{"formula": "KCoAs", "sg": "#129", "xc": "r²SCAN+rVV10", "crystal density [g/cc]": 3.79, "decomposition energy ΔE_d (compound minus competing phases) [meV per atom]": 82, "cohesive energy of the solid [eV/atom]": 3.30, "D(E_F) [per eV per atom]": 0.60}
{"formula": "TlBiTe2", "sg": "P-3m1", "xc": "r²SCAN+rVV10", "crystal density [g/cc]": 7.86, "decomposition energy ΔE_d (compound minus competing phases) [meV per atom]": 24, "cohesive energy of the solid [eV/atom]": 2.80, "lab value": "TlBiTe2 (R-3m): density = 8.06 g/cm³"}